Task: estimate the optB88-vdW//r2SCAN+rVV10 result for the reaction O-[C4H12NSi]* + HfI4 → O-HfI3* + [C4H12NSi]I at a full inhibitor layer of bis(dimethylamino)dimethylsilane (bound by SiMe2(NMe2)2 + H* → SiC4H12N* + C2H7N; 2.1 per nm²) on a-SiO₂ with a surface OH coverage of 4.1 per nm² (1.45 nm² supercell) (remark: not checked against measurements; one patch of a glass that a learned potential made; the slab has a lower form).
Answer: energy of the transition state with respect to the separated reactants 1.01 eV, Ea from the adsorbed state 1.59 eV, reaction energy from the separated reactants to the adsorbed products 0.59 eV and overall energy change of reaction from isolated reactants to isolated products 0.17 eV

Q: What does optB88-vdW//r2SCAN+rVV10 give for the reaction O-H* + Ru(EtCp)2 → O-Ru(EtCp)* + EtCpH (Ru(EtCp)2 = bis(ethylcyclopentadienyl)ruthenium) at a full inhibitor layer of acetylacetone (enol) (bound by Hacac + OH* → C5H7O2* + H2O; 3.6 per nm²) on a-Al₂O₃ with a surface OH coverage of 7.2 per nm² (1.11 nm² supercell) (remark: not checked against measurements; from a constrained structure, not a true saddle; one patch of a glass that a learned potential made; the slab has a lower form)?
A: The energy of the transition state with respect to the separated reactants is 3.55 eV and the shift of the transition-state energy by the inhibitor, inhibited less uninhibited surface, each at its best site is 3.02 eV.

Task: estimate the ωB97M-V//r2SCAN+rVV10 result for the reaction O-H* + HfCp2Me2 → O-Hf(C5H5)2Me* + CH4 (HfCp2Me2 = bis(cyclopentadienyl)dimethylhafnium) at a full inhibitor layer of acetic acid (bound by AcOH + OH* → C2H3O2* + H2O; 6.7 per nm²), less one molecule per cell, on a-HfO₂ with a surface OH coverage of 6.7 per nm² (1.19 nm² supercell) (remark: not checked against measurements; a surface atom is drawn up, over an unknown barrier; an unconfirmed saddle; one patch of a glass that a learned potential made).
Answer: energy of the transition state with respect to the separated reactants 0.58 eV, Ea from the adsorbed state 1.44 eV and shift of the transition-state energy by the inhibitor, inhibited less uninhibited surface, each at its best site 0.91 eV

Q: What does r2SCAN+rVV10 give for the reaction B-N + NH3 → B-NH2 + H-N of one molecule with one B-N bond in a-BN with sp² hybridization (lowest value found among bonds of this type) (remark: barely checked against measurements; the glass is a bond-switching model; probably about 0.2 eV too low, to judge by coupled cluster on molecules)?
A: The ΔE‡ (relative to the separated gas molecule and glass) is -1.13 eV.